Simulation summary

Task: estimate the r²SCAN on HSE06 geometries result for Cl(O)-Va(Al) in alpha-aluminum(III) oxide in R-3c (charge -1, spin 1/2, about C1 symmetry, nucleus: Al with 6 O at 1.76 to 2.08 Å, 1.95 Å from the atom with the most spin) (remark: the isotropic part lacks core polarization).
Answer: ²⁷Al isotropic hyperfine coupling constant -14.8 MHz and b(²⁷Al) = (A_∥ − A_iso)/2 0.82 MHz

Q: What does a collision-limit estimate on ωB97M(2)//PBE0-D3(BJ) give for the gas-phase reaction YF3 → YF2 + F (remark: not checked against measurements)?
A: The log₁₀ of the upper-bound high-pressure-limit rate coefficient in s⁻¹ at 200 °C is -53.2, the log₁₀ of the upper-bound high-pressure-limit rate coefficient in s⁻¹ at 300 °C is -40.9 and the log₁₀ of the upper-bound high-pressure-limit rate coefficient in s⁻¹ at 400 °C is -32.3.

Task: estimate the scalar-relativistic MP2 result for an isolated pair of neutral Fe and Br atoms (lowest electronic state found, spin-unrestricted) (remark: less sure, as one determinant describes the pair poorly; unlike r2SCAN's).
Answer: excess of α over β electrons at an interatomic distance of 2 Å 5

Task: estimate the r²SCAN+rVV10 result for HfCl4 adsorbed on a full inhibitor layer of pivalic acid (bound by tBuCOOH → C5H9O2* + ½ H2; 3.8 per nm²) on clean Ru(0001) surface (A = 1.57 nm² per cell) (remark: not checked against measurements).
Answer: E_ads of the molecule (negative = bound) -0.58 eV